Calculations on the gas-phase dissociation WOCl4(NCMe)⁻ (in loosely held pieces) → WOCl3(NCMe)⁻ (rearranged) + Cl (NCMe: acetonitrile) with ωB97M-V//ωB97X-D3(BJ) (remark: not checked against measurements; the ion may have a lower form) yield a reaction energy for dissociation at 0 K of 3.44 eV.
Calculations on a C atom (in C2HF3O2; bonded to 3 F and C) of reacted CF3COOH (turned into C3H4F3O2 (with CH3 from the slab, on Si)) on amorphous SiO2 with surface densities of 2.1 OSi(CH3)3 and 2.1 OH per nm² (at a coverage of 0.69/nm²) with r2SCAN ΔSCF on r2SCAN+rVV10 geometries (remark: its lab check passed, but had no case like this; one small patch, and a learned potential made the glass; the surface is metastable, as it has a lower form; other products may be lower) yield an E_B(C 1s) (adsorbate-free surface E_vac = 0, calibrated to one experimental line) of 297.03 eV.
Calculations on Ga on Hf's site next to interstitial H in HfZrO4 (Pc) (polar orthorhombic phase, Hf and Zr in alternate (001) planes, charge +1, spin 1/2, about C1 symmetry, nucleus: Hf with 7 O at 2.02 to 2.23 Å, 2.02 Å from the atom with the most spin) with r2SCAN on HSE06 geometries (remark: a lower, rearranged state exists; the isotropic part lacks core polarization) yield an isotropic component of the ¹⁷⁷Hf hyperfine tensor of -24.2 MHz and an axial part (A∥ − A_iso)/2 of the ¹⁷⁷Hf hyperfine tensor of 0.56 MHz.
With PW6B95-D3(BJ)//ωB97X-D3(BJ), we obtain for the gas-phase ScBr3···SiCl4 adduct formed prior to ligand exchange to ScBr2Cl and SiBrCl3 (singlet state) (remark: not checked against measurements) a ΔH(298 K) relative to separated reactants of -55.1 kJ mol⁻¹.
With r2SCAN ΔSCF on r2SCAN+rVV10 geometries, we obtain for a Si atom (bonded to 3 O and C) of intact adsorbed Si(nPr)(OMe)3 on Ru(0001) slab with an ordered (2×2) overlayer of O adatoms in threefold hcp positions (¼ monolayer) (at a coverage of 0.57/nm²) (remark: not checked against measurements) a core-level Si 2p3/2 binding-energy shift (relative to Si bonded to 3 O and C in gaseous Si(nPr)(OMe)3, after adding the adsorbate-free surface's work function) of 0.33 eV, an initial-state part of the Si 2p3/2 shift (relative to Si bonded to 3 O and C in gaseous Si(nPr)(OMe)3, after adding the adsorbate-free surface's work function) of 2.06 eV and a final-state (screening) part of the Si 2p3/2 shift (relative to Si bonded to 3 O and C in gaseous Si(nPr)(OMe)3, after adding the adsorbate-free surface's work function) of -1.73 eV.
Calculations on the band of the bend of CH bonded to two C (mixed with the bend of CH bonded to two C and Hf; the 7th highest in wavenumber of 7 such; one mode per cell) at the reacting site after the step O-H* + Hf(MeCp)2Me(OMe) → O-Hf(MeCp)2(OMe)* + CH4 on hydroxylated α-Al2O3(0001) surface with 15.3 bridging OH groups per nm² (supercell cross-section 1.4 nm²) with DFT (PBEsol) (remark: such values missed their lab check in r2SCAN+rVV10; the product may have lower forms) yield a wave number (harmonic) of 737 cm-1.
Calculations on the reaction Hf-O + H2 → Hf-H + H-O of one molecule with one Hf-O bond in amorphous La2Hf2O7 network (for cleavage of an individual 1.98 Å Hf–O bond chosen for a low-lying transition state, target Hf bearing 6 O, departing O shared by 1 Hf and 2 La at 106° and 128° to that bond) with r2SCAN+rVV10 (remark: not checked against measurements; a learned potential made the glass; the search is unsure in glasses with a metal; the energy may include a settling of the glass) yield an insertion energy of the intact molecule from the gas phase to a site beside the bond in the empty glass of 0.21 eV.
Calculations on In migration by the vacancy mechanism in RuAl (Pm-3m) (on Ru's site, paired with a vacancy of Ru) with DFT (r2SCAN) yield a Bader charge on In in the most stable configuration of -0.34 e, a magnetic moment of In in the lowest-energy state of 0 Bohr magnetons, a relaxation volume in the lowest-energy state of 7.1 Å³, a minimum In-Al distance in the ground state of 2.75 Å and a minimum In-Ru distance in the ground state of 2.87 Å.